Simulation summary

We ran r2SCAN on In$_{5}$La$_{6}$Sb (space group #71) and found that its volume is 30.7 Å³/atom.
When NaBaSbS3 (space group P21/c) is calculated with r2SCAN+rVV10, the elastic constant (C11) is 66.2 GPa, the elastic constant (C12) is 22.2 GPa, the elastic constant (C13) is 18.7 GPa, the elastic constant (C22) is 56.3 GPa, the elastic constant (C23) is 26.2 GPa and the elastic constant (C33) is 53.0 GPa.
We ran r2SCAN+rVV10 on InMnYSe$_{3}$ (space group #63) and found that its nearest neighbours (Mn–Se) is 2.48 Å, its nearest neighbours (Y–Se) is 2.86 Å and its nearest neighbours (In–Se) is 3.30 Å.
When Pb$_{4}$O$_{8}$BP (space group #14) is calculated with r2SCAN, the electrons per atom (filled shells, Pb 6s) is 1.8, the band centre from the valence band top (filled shells, Pb 6s) is -5.43 eV, the electrons per atom (filled shells, Pb 6p) is 1.0, the band centre from the valence band top (filled shells, Pb 6p) is -3.09 eV, the electrons per atom (filled shells, B 2p) is 1.0 and the band centre from the valence band top (filled shells, B 2p) is -4.50 eV.